Simulation summary

| crystal | symmetry | method | result |
|---|---|---|---|
| VWRuPt | Pmmm | r2SCAN | reflectivity for light of wavelength 450 nm 60 %; reflectivity for light of wavelength 550 nm 62 %; reflectivity for light of wavelength 633 nm 64 %; reflectivity for light of wavelength 650 nm 64 % |
| Ca2ZnIn5 | I4/mmm | r2SCAN | imaginary part of the interband dielectric function at 0.5 eV 100; imaginary part of the interband dielectric function at 0.75 eV 62; imaginary part of the interband dielectric function at 1 eV 65; imaginary part of the interband dielectric function at 1.25 eV 52; imaginary part of the interband dielectric function at 1.5 eV 34; imaginary part of the interband dielectric function at 2 eV 14 |
| tetragonal Au₃Ca₂Ga₄Ni | #115 | r2SCAN | modulus of rigidity (G) 22.6 GPa; Young modulus 62.4 GPa; lateral contraction ratio ν 0.38; mass per unit volume 8.70 g cm⁻³; bulk modulus under hydrostatic loading 85.4 GPa; universal anisotropy index (5G_V/GR + KV/KR − 6) 0.17 |
| Y5ScAs6 | C2/m | r2SCAN | calculated electronic band gap 0.00 eV |